At the LAK ΔSCF on r²SCAN geometries level, a Zn atom (neighbours O at 1.96, 2.03 and 2.03 Å; H at 1.68 Å; nearest metal Zn at 2.87 Å; 1.68 Å from the defect) at two interstitial H from a split H2 (charge 0; as one H on metal and a hydroxyl; the metals nearest to either H are Zn at 1.7 Å, Zn at 1.8 Å, In at 2.7 Å, Zn at 2.7 Å and Zn at 2.7 Å) in amorphous multicomponent oxide with In, Ga and Zn cations in a mole ratio of 5:1:6 (remark: not checked against measurements; a learned potential made the glass) shows an E_B(Zn 2p) − ⟨E_B(Zn 2p, defect-free film)⟩ of 0.22 eV.
According to rev-vdW-DF2, inward diffusion of O on Ru/Si-terminated RuSi (110) (CsCl type) (the most weakly bound atom of an adsorbed layer of 9.6 O atoms/nm² (7 per cell), with the others left on the surface, from its most stable site on the surface to that up to 2.15 Å deep) (remark: not checked against measurements; the layer reconstructs the surface, and other reconstructions may be lower; metastable, as a structure with another adatom moved lies lower; a whole plane shifted sideways, so it may depend on the slab's size; the saddle leads to a state with another adatom moved; not the effective barrier, as the route passes a lower minimum that would trap the atom) has an energy of the saddle point relative to the starting site, without zero-point energy of 1.29 eV.
According to r²SCAN on HSE06 geometries, K on Ga's site in beta-Ga2O3 in C2/m (charge +2, spin 2, on the Ga site with 4 O at a mean 1.84 Å, about C1 symmetry, nucleus: O with 2 Ga at 1.85 to 1.87 Å and 1 K at 2.29 Å, 3.77 Å from the atom with the most spin) (remark: a lower, rearranged state exists; the ground state is unsure; the sign means little, as η is near 1) has an eQV_zz/h at the ¹⁷O nucleus of 9.66 MHz.
At the ωB97M-V/SMD//B3LYP-D4 with no outer waters level, the aqueous conversion of [WO(C2O4)3]²⁻ (pentagonal bipyramidal, singlet, ligand bound by 6 carboxyl O) to [WO(C2HO4)(C2O4)2(OH)]²⁻ (pentagonal bipyramidal, singlet, ligand bound by 5 carboxyl O, protonated at carboxyl O) (balanced by liquid water; ligand, in any protonation state: oxalate) (remark: not checked against measurements) shows a ΔG° at 25 °C of 27.2 kJ/mol.